{"compound": "CaAl2TaN4", "space_group": "P-3m1", "method": "r2SCAN+rVV10", "atomic volume [Å³/atom]": 11}
{"compound": "K3V5O14", "space_group": "P31m", "method": "r2SCAN+rVV10", "theoretical density [g cm⁻³]": 3.14, "energy above the convex hull of competing phases [meV per atom]": -8, "cohesive energy Ec [eV atom⁻¹]": 5.63}
{"compound": "Rh2IrZnAl2", "space_group": "P4/mmm", "method": "phonons alone in r2SCAN, at 300 K", "r2SCAN electron mean free path at 300 K [nm]": 54.9}
{"compound": "BaNiSi3", "space_group": "I4mm", "method": "DFT-r2SCAN", "formation energy per atom [eV atom⁻¹]": -0.4}
{"compound": "YHfTaO6", "space_group": "C2/c", "method": "DFT-HSE06", "theoretical minimum vertical gap between the valence and conduction bands [eV]": 4.75, "theoretical band gap with SOC [eV]": 4.75, "theoretical density [g cm⁻³]": 8.46, "energy above the convex hull of competing phases [meV per atom]": 41}
{"compound": "K2Zr3OF12", "space_group": "R-3m", "method": "DFT-r2SCAN", "static dielectric constant": 10}
{"compound": "MoSe2O7", "space_group": "P1", "method": "r2SCAN+rVV10", "remark": "without LO-TO splitting", "highest-frequency Γ mode without LO–TO splitting [cm-1]": 991}
{"compound": "KNaBe2F6", "space_group": "P1", "method": "r2SCAN+rVV10", "theoretical bandgap energy [eV]": 7.6}
{"compound": "Hg2BO3", "space_group": "P-1", "method": "r2SCAN+D4", "smallest energy separation to the next band among states near the valence band maximum [eV]": 0.50, "smallest principal effective mass of holes [m_e]": 0.81, "largest principal effective mass of holes [m_e]": 6.52, "separation ΔE between the top valence band and the next lower band at the hole band edge [eV]": 0.77, "ratio of largest to smallest in-plane hole effective mass": 6.1, "lightest in-plane hole effective mass [m_e]": 0.88}
{"compound": "Nb4WTe4", "space_group": "I4/m", "method": "DFT-r2SCAN", "net spin moment [μB/atom]": 0.0}
{"compound": "rock-salt NaH", "method": "DD-RSH-CAM", "theoretical smallest vertical gap relative to the band gap Eg, both from DD-RSH-CAM [eV]": 1.03}
{"compound": "cubic perovskite BaNbO3", "space_group": "Pm-3m", "method": "anisotropic Eliashberg theory in r2SCAN", "anisotropic Eliashberg Tc (r2SCAN) [K]": 0.0}
{"compound": "Sc2AlB6", "space_group": "P6/mmm", "method": "DFT-r2SCAN", "formation energy per atom [eV atom⁻¹]": -0.6}
{"compound": "CaYAlO4", "space_group": "Cmcm", "method": "DFT-r2SCAN", "electron effective mass [m_e]": 0.56}
{"compound": "Rh2BH", "space_group": "P6_3/mmc", "method": "DFT-r2SCAN", "atomic volume [Å³/atom]": 9}
{"compound": "Cs2Nb3Sn5Br", "space_group": "R-3m", "method": "DFT-r2SCAN", "middle plasma frequency divided by the lowest": 13.3}